DFT results

LAK on r²SCAN geometries predicts that an O atom (bonded to 1 Ga and 2 Zn at 1.88 to 1.93 Å) in amorphous InGaZnO4 (cooled at 3 K/ps) (defect-free, quenched sample 3) (remark: such values missed their lab check; a learned potential made the glass) has an oxygen-17 quadrupolar coupling C_Q of 4.21 MHz.
LAK on r²SCAN geometries predicts that an O atom (of a hydroxyl; neighbours Ga at 1.90 Å (which has 4 O), In at 2.61 Å (6 O); H at 0.984 Å; 0.98 Å from the defect) at interstitial H (charge +1; as a hydroxyl; nearest metals Ga at 2.4 Å, In at 2.6 Å, In at 2.7 Å, In at 2.8 Å and In at 3.1 Å) in amorphous oxide with a metal composition of In:Ga:Zn = 2:1:3 (remark: such values missed their lab check; a learned potential made the glass; the sign means little, as η is near 1) has an oxygen-17 quadrupolar coupling C_Q of -5.77 MHz and an EFG asymmetry parameter η of 0.96.
HSE06 on r²SCAN geometries predicts that an O atom (bonded to 2 Ga and 1 Zn; 3.26 Å from the defect) at interstitial H (charge +1; as a hydroxyl; nearest metals Ga at 2.3 Å, Ga at 2.5 Å, Zn at 2.7 Å, Ga at 3.3 Å and In at 3.3 Å) in amorphous In-Ga-Zn oxide (In:Ga:Zn = 2:1:2) (remark: such values missed their lab check; a learned potential made the glass; includes a lasting rearrangement of the glass; the sign means little, as η is near 1) has an oxygen-17 quadrupolar coupling C_Q of 4.59 MHz.
HSE06 on r²SCAN geometries predicts that an O atom (bonded to 3 In and 1 Zn; 2.95 Å from the defect) at an O vacancy (charge 0; the missing O was bonded to 1 In and 3 Zn; nearest metals In at 1.5 Å, Zn at 1.8 Å, Zn at 1.9 Å, Zn at 2.6 Å and Zn at 3.0 Å) in amorphous oxide with a metal composition of In:Ga:Zn = 5:1:6 (remark: such values missed their lab check; a learned potential made the glass) has an oxygen-17 quadrupolar coupling C_Q of 2.97 MHz.
LAK on r²SCAN geometries predicts that an O atom (bonded to 1 In and 3 Zn; 2.99 Å from the defect) at an O vacancy (charge +2; the missing O was bonded to 1 In and 3 Zn; nearest metals Zn at 2.0 Å, Zn at 2.0 Å, Zn at 2.3 Å, In at 2.4 Å and In at 3.3 Å) in amorphous In-Ga-Zn oxide (In:Ga:Zn = 1:1:2) (remark: such values missed their lab check; a learned potential made the glass; includes a lasting rearrangement of the glass; the sign means little, as η is near 1) has an oxygen-17 quadrupolar coupling C_Q of -2.28 MHz.
r²SCAN predicts that an O atom (bonded to 1 In and 2 Ga at 1.87 to 2.18 Å) in amorphous In-Ga-Zn oxide (In:Ga:Zn = 1:4:1) (defect-free, quenched sample 1) (remark: such values missed their lab check; a learned potential made the glass) has an oxygen-17 quadrupolar coupling C_Q of 5.88 MHz and an EFG asymmetry parameter η of 0.11.
HSE06 on r²SCAN geometries predicts that an O atom (bonded to 3 In and 1 Zn; 3.38 Å from the defect) at an O vacancy holding two H (charge +2; as one H on metal and a hydroxyl; the missing O was bonded to 1 In, 1 Ga and 2 Zn; nearest metals Ga at 1.8 Å, Zn at 2.1 Å, In at 2.5 Å, Zn at 2.9 Å and Zn at 3.5 Å) in amorphous oxide with a metal composition of In:Ga:Zn = 4:2:3 (remark: such values missed their lab check; a learned potential made the glass) has an oxygen-17 quadrupolar coupling C_Q of 2.65 MHz.
r²SCAN gives an O atom (bonded to 3 In and 1 Ga at 1.92 to 2.42 Å) (the higher in coupling of 2 such) in amorphous In-Ga mixed oxide with a molar In-to-Ga ratio of 3:1 (melt-quench model no. 3, without defects) (remark: such values missed their lab check; a learned potential made the glass) an oxygen-17 quadrupolar coupling C_Q of 4.85 MHz and an EFG asymmetry parameter η of 0.47.
HSE06 on r²SCAN geometries predicts that an O atom (bonded to 1 In, 1 Ga and 1 Zn at 1.83 to 2.19 Å) in amorphous oxide with a metal composition of In:Ga:Zn = 2:2:1 (melt-quench model no. 1, without defects) (remark: such values missed their lab check; a learned potential made the glass; the sign means little, as η is near 1) has an oxygen-17 quadrupolar coupling C_Q of 5.40 MHz.
LAK on r²SCAN geometries predicts that an O atom (bonded to 3 Zn; 3.72 Å from the defect) at interstitial H (charge -1; as a hydroxyl; nearest metals Zn at 2.4 Å, Zn at 2.4 Å, In at 2.5 Å, In at 2.6 Å and Zn at 3.4 Å) in amorphous In-Zn mixed oxide with a molar In-to-Zn ratio of 1:3 (remark: such values missed their lab check; a learned potential made the glass; it may ionize in a larger cell; metals trap two of the electrons, and in HSE06 such forms are almost never as stable as charge +1; the sign means little, as η is near 1) has an oxygen-17 quadrupolar coupling C_Q of -2.94 MHz.
LAK on r²SCAN geometries gives an O atom (bonded to 3 In and 1 Ga at 1.83 to 2.23 Å) in amorphous oxide with a metal composition of In:Ga:Zn = 3:1:2 (melt-quench model no. 3, without defects) (remark: such values missed their lab check; a learned potential made the glass) an oxygen-17 quadrupolar coupling C_Q of 2.08 MHz.
r²SCAN with semicore states gives an O atom (bonded to 2 In and 2 Ga at 1.98 to 2.26 Å) in amorphous In-Ga-Zn oxide (In:Ga:Zn = 1:2:1) (defect-free, quenched sample 1) (remark: such values missed their lab check; a learned potential made the glass) an oxygen-17 quadrupolar coupling C_Q of -2.50 MHz.
HSE06 on r²SCAN geometries gives an O atom (bonded to 1 In, 1 Ga and 1 Zn; to 1 In, 2 Ga and 1 Zn without the defect; 3.22 Å from the defect) at interstitial H (charge +1; as a hydroxyl; nearest metals Zn at 2.4 Å, Ga at 2.5 Å, In at 2.7 Å, Zn at 2.8 Å and Ga at 3.1 Å) in amorphous oxide with a metal composition of In:Ga:Zn = 2:1:1 (remark: such values missed their lab check; a learned potential made the glass) an oxygen-17 quadrupolar coupling C_Q of 3.56 MHz.
r²SCAN gives an O atom (bonded to 1 In and 2 Ga; to 2 Ga without the defect; 2.56 Å from the defect) at interstitial H (charge -1; as H on metal; nearest metals In at 1.7 Å, Zn at 2.8 Å, In at 3.1 Å, Ga at 3.2 Å and Ga at 3.2 Å) in amorphous oxide with a metal composition of In:Ga:Zn = 3:2:1 (remark: such values missed their lab check; a learned potential made the glass; usually not the lowest form at this charge) an oxygen-17 quadrupolar coupling C_Q of 5.55 MHz and an EFG asymmetry parameter η of 0.56.
LAK on r²SCAN geometries predicts that an O atom (bonded to 1 Ga and 2 Zn; 3.18 Å from the defect) at an O vacancy holding one H (charge -1; as H on metal; the missing O was bonded to 1 Ga and 3 Zn; nearest metals Zn at 1.4 Å, Zn at 1.9 Å, Zn at 2.0 Å, Ga at 2.3 Å and Zn at 3.3 Å) in amorphous Ga-Zn oxide (Ga:Zn = 1:5) (remark: such values missed their lab check; a learned potential made the glass; it may ionize in a larger cell; metals trap two of the electrons, and in HSE06 such forms are almost never as stable as charge +1) has an oxygen-17 quadrupolar coupling C_Q of 5.24 MHz.